First-principles data

At the r²SCAN level, Nb₂W₃Ni [C2] (pressure: 8 GPa) shows a lattice parameter a of 5.233 Å, a lattice parameter b of 7.952 Å, a lattice constant c of 5.181 Å, a calculated density of 14.21 g/cc, a mean nearest-neighbour distance of 2.641 Å and an average distance from the Nb site to its 12 nearest neighbors of 2.854 Å. According to GGA-PBEsol, CrPd2Ag [P4/mmm] (at 8 GPa) has a lattice parameter a of 3.917 Å, a lattice constant c of 3.689 Å, a calculated density of 10.94 g/cc, a mean nearest-neighbour distance of 2.690 Å, a minimum distance from Pd to its nearest neighbors of 2.690 Å and a longest Pd–neighbour distance in the first coordination sphere of 2.770 Å. According to r²SCAN, ordered Mg₀.₆Hg₀.₄Se [I-4m2] has a lattice parameter a of 4.284 Å, a lattice constant c of 30.01 Å, a calculated density of 5.240 g/cc and a mean nearest-neighbour distance of 2.604 Å. At the GGA-PBEsol level, YGe₂TaO₈ [I-4m2] (+1.5% [001] uniaxial strain) shows a lattice parameter a of 6.745 Å, a lattice constant c of 6.328 Å, a calculated density of 6.265 g/cc, a mean nearest-neighbour distance of 1.836 Å, a minimum distance from Y to its nearest neighbors of 2.200 Å and a longest Y–neighbour distance in the first coordination sphere of 2.403 Å. At the GGA-PBEsol level, Fe₅Si [P-3m1] ((0001) biaxial strain, ε = -0.5%) shows a lattice parameter a of 3.906 Å, a lattice constant c of 4.826 Å, a calculated density of 8.002 g/cc, a mean nearest-neighbour distance of 2.392 Å, a minimum distance from Fe to its nearest neighbors of 2.390 Å and a longest Fe–neighbour distance in the first coordination sphere of 2.414 Å. According to HSE, Rb₂TaNbO₆ [Imm2] has a lattice parameter a of 5.809 Å, a lattice parameter b of 7.967 Å, a lattice constant c of 5.842 Å, a calculated density of 6.643 g/cc, a mean nearest-neighbour distance of 2.079 Å and a minimum distance from O to its nearest neighbors of 1.856 Å. According to r²SCAN, SrCa5Pt3Li3 [Cm] (at 0.5 GPa) has a lattice parameter a of 7.376 Å, a lattice parameter b of 12.79 Å, a lattice constant c of 7.508 Å, a calculated density of 4.441 g/cc, a mean nearest-neighbour distance of 2.755 Å and a minimum distance from Li to its nearest neighbors of 2.438 Å. According to HSE06+D3, C₆H₈B₂Te₄ [P-1] (pressure: 1 GPa) has a lattice parameter a of 4.375 Å, a lattice parameter b of 6.771 Å, a lattice constant c of 10.96 Å, a calculated density of 3.275 g/cc, a mean nearest-neighbour distance of 1.394 Å and a minimum distance from Te to its nearest neighbors of 1.660 Å. According to HSE, Pb₂CdSn₂S₅ [R-3m] ((0001) biaxial strain, ε = -0.5%) has a lattice parameter a of 4.089 Å, a lattice constant c of 50.37 Å, a calculated density of 6.316 g/cc, a mean nearest-neighbour distance of 2.879 Å, a minimum distance from Sn to its nearest neighbors of 2.895 Å and a longest Sn–neighbour distance in the first coordination sphere of 2.902 Å. At the r²SCAN level, RePd₅ [Cmmm] shows a lattice parameter a of 3.898 Å, a lattice parameter b of 11.67 Å, a lattice constant c of 3.891 Å, a calculated density of 13.48 g/cc, a mean nearest-neighbour distance of 2.697 Å and a minimum distance from Pd to its nearest neighbors of 2.687 Å. According to r²SCAN, CaRuO₄ [I4₁/amd] ((001) biaxial strain, ε = -1%) has a lattice parameter a of 7.303 Å, a lattice constant c of 6.566 Å, a calculated density of 3.891 g/cc, a mean nearest-neighbour distance of 1.865 Å, a minimum distance from Ru to its nearest neighbors of 1.769 Å and a longest Ru–neighbour distance in the first coordination sphere of 1.769 Å. According to r²SCAN, Ru₄Cu₃Ag₂ [Imm2] (pressure: 6 GPa) has a lattice parameter a of 3.829 Å, a lattice parameter b of 7.995 Å, a lattice constant c of 7.848 Å, a calculated density of 11.21 g/cc, a mean nearest-neighbour distance of 2.566 Å and a minimum distance from Ag to its nearest neighbors of 2.541 Å.